First-principles data

## triclinic TiSn4O10 in P-1
r²SCAN results
bulk modulus: 212 GPa

## SnGe4O9 in P321, (21-31) surface
r²SCAN results
remark: perhaps lowered by a distortion
surface energy: 0.64 J/m²

## tetragonal CaPtSi3 in I4mm
r²SCAN results
energy of formation: -0.68 eV per atom

## monoclinic Pd8Au2Al in C2/m
RPBE results
adsorption energy of H by RPBE: -0.47 eV
adsorption energy of S by RPBE: -1.173 eV
adsorption energy of H less that of S by RPBE: 0.71 eV

## rhombohedral Zr5Al2C3 in R-3m
r²SCAN results
bulk modulus: 142 GPa

## hexagonal Sc5Ru3 in P63/mcm, (0001)-oriented surface
r²SCAN results
work function: 3.31 eV

## PtGeSe in Pca21
r²SCAN+rVV10 results
energy of formation: -0.63 eV per atom

## orthorhombic NbNiAs in Pnma, (101)-oriented surface, no spin
r²SCAN results
work function: 4.70 eV